Calculated properties

A (110)-oriented surface of orthorhombic ScZr2Co (space group #62) (7.6-Å-thick slab) was studied in DFT-PBEsol, where its DOS near EF (about ±0.2 eV) equals 1.300 states/eV per atom.

A neutral In-on-Al antisite defect (next to 11 Al and 1 In) in tetragonal InAl8 (space group #139) (in the aluminum-rich limit, using a cell of 27 atoms) was studied in r2SCAN+SOC, where its formation energy E_f equals 0.01 eV.

Within r2SCAN+D3(BJ), a sheet of SrCaI4 (space group P2/m) (1 layer) is found to have a cleaving energy of 0.16 J m⁻².

Within DFT-PBEsol, the (110) surface of HfIr2Zn (space group Fm-3m) (6.6 Å film) is found to have a WF of 4.64 eV.

Within vdW-DF3-opt2, a neutral vacancy on the Te sublattice in orthorhombic WSeTe (space group #59) (24-atom supercell, elemental reference states) (remark: doubtful: it includes the strain energy of another functional's geometry) is found to have a formation energy E_f of 2.71 eV.

Within DFT-PBEsol, the (010) surface of Cd2STe (space group Pmc21) (15.0 Å film) is found to have a conduction band minimum below the vacuum level of 4.46 eV.

A (010) film of Au3In2Sn (about 8 Å thick (on the ordered crystal's own axes), with Bi for the outermost In) was studied in DFT-r2SCAN, where its computed electronic band gap equals 0.00 eV.

Within DFT-HSE06, Cr at the Fe position in tetragonal ScFeGe (space group #129) (site fraction 1/8) is found to have a DOS near EF (about ±0.4 eV) of 0.349 states/eV per atom, a spin polarization ratio near the Fermi energy of -12.54 %, a net spin magnetisation per cell of 23.1 μB and a maximum spin magnetic moment on a single atom of 3.034 μB.

A neutral O interstitial in Co7Ge2Si2 (space group P3m1) (33-atom cell) was studied in DFT-PBEsol, where its largest host-atom relaxation distance equals 0.581 Å.

A (010)-oriented surface of monoclinic Pb5CdSe6 (space group #12) (6.4-Å-thick slab) was studied in DFT-PBEsol, where its surface energy σ equals 0.56 J m⁻².

Within DFT-r2SCAN, a neutral vacancy on the Se sublattice (site 3 of 3) in orthorhombic Zn7Se6Te (space group #44) (28-atom supercell, elemental reference states) (remark: doubtful: it includes the strain energy of another functional's geometry) is found to have a formation energy E_f of 3.82 eV.

CrPdP (space group P-62m) was studied in DFT-PBEsol, where its lattice parameter along the a axis equals 6.308 Å, its lattice parameter c equals 3.543 Å, its density ρ equals 7.728 g/cm³, its average nearest-neighbor distance equals 2.402 Å and its smallest interatomic separation equals 2.339 Å.

Within DFT-HSE06, a (010)-oriented surface of orthorhombic Ca6IrAg5 (space group #65) (7.6-Å-thick slab) (remark: doubtful) is found to have a WF of 3.09 eV.

Within DFT-r2SCAN, Nb2AuC (space group R3m) is found to have a DOS near EF (about ±0.2 eV) of 0.659 states/eV per atom and a mean Fermi velocity ⟨vF⟩ of 4.045 10⁵ m/s.

Within DFT-HSE06, a (101)-oriented surface of tetragonal MoCr8 (space group #139) (5.4-Å-thick slab) is found to have a computed electronic band gap of 0.00 eV.

A (100)-oriented surface of orthorhombic Ti3MoGa2 (space group #65) (8.5-Å-thick slab) was studied in DFT-r2SCAN, where its average nearest-neighbor distance equals 2.690 Å, its film thickness t from the outermost nuclear positions equals 6.499 Å and its smallest interatomic separation equals 2.630 Å.

Within r2SCAN+SOC, tetragonal Rh3PtAl4 (space group #123) (remark: doubtful: it includes the strain energy of another functional's geometry) is found to have a heat of formation of -1.10 eV/atom.

Within DFT-r2SCAN, a neutral Se interstitial in rhombohedral KScSe2 (space group #166) (28-atom simulation cell) is found to have a largest host-atom relaxation distance of 1.140 Å.

A (100)-oriented surface of tetragonal Ti6CoCu (space group #139) (4.2-Å-thick slab) was studied in r2SCAN+rVV10, where its computed electronic band gap equals 0.00 eV.

Within HSEsol, tetragonal La2Au3CuAl4 (space group #115) is found to have a computed electronic band gap of 0.00 eV.

N at the O position in trigonal BaPtBiO6 (space group #149) (site fraction 1/18) was studied in HSE12s (remark: doubtful: the cell isn't fully relaxed), where its DOS near EF (about ±0.4 eV) equals 0.294 states/eV per atom.

Cl at the S position (site 1 of 4) in trigonal Hf3Zr2S8Te2 (space group #164) (site fraction 1/32) was studied in r2SCAN+D3(BJ), where its DOS near EF (about ±0.4 eV) equals 0.229 states/eV per atom.

Ga at the Ti position in A15 Ti3Ir (space group #223) (site fraction 1/24) was studied in DFT-PBEsol, where its energy of substitution equals -0.36 eV.

Within DFT-r2SCAN, Lu at the Sn position in α-PbO2-type stannic oxide (site fraction 1/8) is found to have an energy of substitution of -2.63 eV.